Calculations on hexagonal Zn₃Th (P6₃/mmc) with r2SCAN yield a heat of formation of -0.28 eV per atom. Calculations on monoclinic Sb₂Se₃O₁₀ (C2/c) with HSE06 yield a heat of formation of -0.87 eV per atom. Calculations on hP12-WB₂ with r2SCAN yield a heat of formation of -0.33 eV per atom. Calculations on GaMn₂C MAX phase with r2SCAN yield a heat of formation of -0.17 eV per atom.